Simulation summary

compound  space group  system  method  remark  result  observed
La5Pb3Cl  P6_3/mcm, no. 193  neutral chlorine vacancy, cell size N_atoms = 36  DFT (PBEsol)  -  average nearest-neighbor outward relaxation at the defect site -0.063 Å; maximum host-atom displacement 0.073 Å  -
Bi2InSbTe3Se3  -  neutral antisite antimony on the bismuth sublattice (next to 4 Se and 2 Te) in a sheet, cell size N_atoms = 20  PBE+D3(BJ)  -  conduction band minimum below the vacuum level 4.77 eV  -
WGeSi  Amm2, no. 38  tin dopant on a germanium site (next to 1 Ge, 4 Si and 5 W), Sn doping level: 12.5%  DFT (PBEsol)  -  unit-cell edge length a 3.270 Å; lattice parameter b 6.561 Å; lattice parameter c 16.12 Å; doped-site bond distance d_avg, averaged over the 10 nearest neighbours 2.736 Å; volume change per atom 1.959 %  -
Hf2NbZr2N5  C2/m, no. 12  -  SevenNet-0 (machine-learned potential)  doubtful: the cell and its end members may not have kept one structure  mixing enthalpy with respect to C2/m Hf3Zr2N5 and C2/m Nb3Zr2N5 -23.26 meV atom⁻¹  -
IGZO  R3m, no. 160  germanium dopant on a gallium site, 1/4 substitution  DFT (PBEsol)  -  ΔE_sub 1.51 eV  -
NbWS4  Cm, no. 8  -  PBE+D3(BJ)  -  atomic volume 17.8 Å3/atom  -
LiBGeO4  I-4, no. 82  (100) face, film thickness 11.3 Å  DFT (PBE)  -  calculated VBM–CBM gap 3.56 eV  -
yttrium oxide  -  slab model of the (0001) surface, about 10 Å thick, with aluminum in place of the outermost yttrium  DFT (PBEsol)  -  conduction band minimum below the vacuum level 2.20 eV  -
ZrS2  -  neutral Zr vacancy in a sheet, under -0.75% of biaxial strain in its plane, 36-atom cell  DFT (r2SCAN)  -  vacuum work function 6.81 eV  -
Ta2W2Mo3  C2/m  -  DFT (PBEsol)  -  atomic volume 16.0 Å3/atom  -
antifluorite K2O  Fm-3m  (110) surface, 4.5 Å film  PBE+D3(BJ)  -  conduction band minimum below the vacuum level 1.34 eV  -
MgCdS2  P3m1, no. 156  phosphorus dopant on a sulfur site (next to 1 Cd and 3 Mg), 1/18 substitution  DFT (PBEsol)  -  net magnetic moment of the simulation cell (spin only) 0.997 μB; maximum local spin moment 0.232 μB  -
CoNiAs2  P-3m1  (11-20) surface, 5.4 Å film  optB86b-vdW  doubtful: it includes the strain energy of another functional's geometry  surface energy per unit area 1.46 J/m^2  -
ZrSnS4  P2/m, no. 10  ultrathin sheet, 1 ML  DFT-LDA  -  IP 6.72 eV  -
InGa2PAs2  Imm2  (100) surface, 4.0 Å film  DFT (PBEsol)  -  surface energy per unit area 0.54 J/m^2  -
α-tin monoxide  -  -  DFT-LDA  doubtful: so small a gap may close between the k-points  calculated VBM–CBM gap 0.04 eV  band gap 0.7 eV (indirect, approximate)
Ga2NP  P3m1  -  DFT (PBEsol)  -  DOS within ~0.4 eV of EF 0.071 states/eV per atom  -
Fe4Co3Pd  Im-3m, no. 229  neutral cobalt vacancy, vs. pure elements, 32 atoms/cell  SevenNet-0 (machine-learned potential)  -  defect formation energy 1.30 eV  -
GaAlAsSb  Pm, no. 6  -  DFT (r2SCAN)  -  heat of formation -0.36 eV/atom  -
GaAl3As3Sb  R3m, no. 160  neutral antisite arsenic on the aluminum sublattice, cell size N_atoms = 32  HSE06@PBE  -  calculated largest Eg near the Fermi energy 0.532 eV; calculated energy gap between occupied and unoccupied states 0.532 eV  -
EuRh2As2  I4/mmm  (100) surface, 4.0 Å film  DFT-LDA  doubtful: it includes the strain energy of another functional's geometry  surface energy per unit area 1.32 J/m^2  -
Ge2SeTe  Cm, no. 8  (010) face, film thickness 10.1 Å  DFT (PBEsol)  -  conduction band minimum below the vacuum level 4.25 eV  -
iron selenide  -  phosphorus dopant on a selenium site in a sheet, P doping level: 5.56%  DFT (PBEsol)  doubtful  DOS within ~0.4 eV of EF 0.765 states/eV per atom  -
rock-salt HfN  Fm-3m  neutral N interstitial, 32-atom cell, Hf-rich  rVV10  doubtful: it includes the strain energy of another functional's geometry  defect formation energy 7.05 eV  -